First-principles data

r²SCAN+rVV10 predicts that C₁₈H₁₃Br (P1̄, No. 2) has an electron mass (at 9° from c) of 1.1 m_e, an electron mass (at 20° from a) of 5.9 m_e and an electron mass (at 7° from the normal to the ac plane) of 16 m_e. r2SCAN meta-GGA gives KNb₃O₈ (potassium triniobate) (Cmcm, No. 63) an electron mass (along a) of 0.60 m_e and an electron mass (along c) of 0.91 m_e. r2SCAN meta-GGA gives AmFr₂O₃ (Cmc2₁, No. 36) an electron mass (along c) of 3.1 m_e. r²SCAN+U predicts that SrMn2F6 (P-31m) has an electron mass (in the ab plane) of 0.53 m_e and an electron mass (along c) of 0.57 m_e. r²SCAN+rVV10 predicts that SmPrCl₃ (C2/m, No. 12) has an electron mass (along b) of 1.1 m_e, an electron mass (at 11° from c) of 1.8 m_e and an electron mass (at 11° from the normal to the bc plane) of 7.3 m_e. r²SCAN+U gives Ra3Fe2O8 (R-3m) an electron mass (in the ab plane) of 2.0 m_e and an electron mass (along c) of 15 m_e. r²SCAN+rVV10 predicts that TaNb3Se8 (Pm) has an electron mass (along b) of 1.7 m_e, an electron mass (along a) of 2.8 m_e and an electron mass (normal to the ab plane) of 36 m_e. r2SCAN meta-GGA gives LaPoF (P6₃/mmc, No. 194) an electron mass (in the ab plane) of 0.39 m_e and an electron mass (along c) of 0.31 m_e.